Computed values

NEt3 adsorbed on bare θ-TaN(0001), ending in Ta (coverage 1.12 per nm², intact) was studied in rev-vdW-DF2 (remark: the surface is metastable, as it has a lower form), where its minimum N-Ta distance between adsorbate N and surface Ta equals 2.48 Å.